Calculated properties

formula, space group, system, functional, Eg (G0W0/r2SCAN) [eV], minimum spin-conserving direct band gap (r2SCAN+G0W0) [eV], spin splitting of the conduction band edge (r2SCAN+G0W0) [eV], VBM spin splitting from G0W0 with an r2SCAN starting point [eV]
MgMo2O4, Fd-3m, start: r²SCAN, G0W0 from r2SCAN, 2.19, 2.19, 0.00, 0.00